DFT results

With PBEsol, we obtain for Sn3Ge3Si2 (P3m1) a lattice constant a of 4.189 Å, a lattice constant c of 13.80 Å, a density of 4.990 g/cm³, a mean distance to the nearest neighbour of 2.530 Å, a shortest distance from Si to its first shell of neighbours of 2.373 Å and a longest distance from Si to its first shell of neighbours of 2.580 Å. Calculations on Zr3Ge3N8 (R3) with PBE yield a lattice constant a of 10.06 Å, a lattice constant c of 6.595 Å, a density of 5.203 g/cm³ and a mean distance to the nearest neighbour of 1.913 Å. With PBEsol, we obtain for InAlO3 (Cm) a lattice constant a of 12.06 Å, a lattice constant b of 3.141 Å, a lattice constant c of 5.920 Å, a density of 5.655 g/cm³, a mean distance to the nearest neighbour of 1.901 Å and a β of the conventional cell of 96.30 °. Calculations on La2ZrN2S2 (P-6m2) with r2SCAN yield a lattice constant a of 3.714 Å, a lattice constant c of 12.07 Å, a density of 5.310 g/cm³ and a mean distance to the nearest neighbour of 2.510 Å.